Simulation summary

Calculations on F<sub>4</sub>H<sub>3</sub>Na (space group P6<sub>3</sub>22) with DFT-HSE06 yield a computed VBM–CBM gap of 9.58 eV. With r2SCAN+D4, we obtain for Br<sub>3</sub>IrTe<sub>6</sub> (space group R-3c) a computed VBM–CBM gap of 1.49 eV.